As3Ga2In (Imm2)
functional: PBEsol
Debye temperature (elastic): 293.3 K

AlCs2H6Na (Fm-3m)
functional: HSE06
remark: doubtful: it includes the strain energy of another functional's geometry
formation enthalpy: -0.26 eV per atom

BiGeIn (Cm)
functional: PBEsol
average volume per atom: 24.9 Å^3/atom

Br2GaI (P63/mmc)
functional: HSE06
calculated electronic band gap: 1.80 eV

CdLa2VO6 (R-3)
functional: HSE06
highest spin magnetic moment among all atomic sites: 0.837 μB

CdLaZnIn2 (I4mm)
functional: r²SCAN
crystallographic density D_x: 7.472 g/cm^3
average nearest-neighbor distance: 2.804 Å
cell parameter a: 4.519 Å
cell parameter along the c axis: 11.89 Å
average Cd-site bond length (first coordination sphere): 2.540 Å

TiV4W (F-43m)
functional: PBEsol
N(E) within ~0.2 eV of E_F: 1.504 states/eV per atom

HfO6Pt2 (P-31m)
functional: r²SCAN
calculated electronic band gap: 1.94 eV

BCo2GeLa (I4mm)
functional: r2SCAN-L
remark: doubtful: it includes the strain energy of another functional's geometry
formation enthalpy: -0.47 eV per atom

Ca2Ag2SeTeF2 (P4mm)
functional: PBE0
remark: without LO-TO splitting
maximum zone-center phonon frequency (no LO-TO splitting): 288 cm-1

AgBaPdSr (F-43m)
functional: PBEsol
N(E) within ~0.2 eV of E_F: 0.553 states/eV per atom
Fermi velocity averaged over the Fermi surface: 5.439 10⁵ m/s
G_VRH: 15.10 GPa
Young's modulus (Voigt–Reuss–Hill average): 39.86 GPa
elastic constant C11: 58.67 GPa
elastic constant C12: 25.90 GPa

ordered SbNTe0.5Se0.5 (P-1)
functional: BEEF-vdW
remark: doubtful: it relaxed to a cell whose proportions differ from the given one's by over 8%
formation enthalpy: -0.07 eV per atom

Hf2ZrNi4Sb4 (I-42m)
functional: PBEsol
orientationally averaged effective hole mass (harmonic average): 0.586 m_0
G_VRH: 69.30 GPa
Young's modulus (Voigt–Reuss–Hill average): 175.1 GPa
elastic constant C11: 225.4 GPa
elastic constant C12: 75.57 GPa
elastic constant C13: 72.93 GPa

AlB7N8 (P3m1)
functional: PBEsol
calculated electronic band gap: 2.81 eV

Ba2Bi2Cd (Cmc21)
functional: HSE12s
average volume per atom: 40.3 Å^3/atom

MnO2 (Pnnm)
functional: AM05
net spin moment: 0.00 Bohr magnetons per atom

AlCu3Ni2 (P3m1), lattice fixed to that of Ru3AlNi2
functional: r²SCAN
average nearest-neighbor distance: 2.523 Å
avg. NN distance at the Cu site (12 neighbors): 2.637 Å

Ru2RhPt (P2/m)
functional: SevenNet-l3i5 (machine-learned potential)
average volume per atom: 14.4 Å^3/atom

TaW8Zr (P-1)
functional: EAM (force field)
G_VRH: 129.8 GPa
Young's modulus (Voigt–Reuss–Hill average): 335.6 GPa
Poisson's ratio (Voigt–Reuss–Hill average): 0.292
longitudinal sound speed in the polycrystalline material: 5.018 km s⁻¹
polycrystalline shear wave velocity: 2.718 km s⁻¹
Debye temperature (elastic): 354.9 K

ordered NbGa0.5Al1.5 (R-3m), lattice fixed to that of Hf2GaAl3
functional: r²SCAN
remark: without LO-TO splitting
maximum zone-center phonon frequency (no LO-TO splitting): 485 cm-1

NOSb (Cc)
functional: HSE06
calculated direct band gap: 3.127 eV

Cu2ZnGeTe4 (I-42m)
functional: PBEsol
formation enthalpy: -0.14 eV per atom

AlCoMn2 (F-43m), +3% isotropic strain within the (110) plane
functional: PET-OMat-S+D3(BJ) (machine-learned potential)
remark: without LO-TO splitting
maximum zone-center phonon frequency (no LO-TO splitting): 373 cm-1

A15 trichromium silicide
functional: GW (G0W0 from PBE)
N(E) within ~0.2 eV of E_F: 0.673 states/eV per atom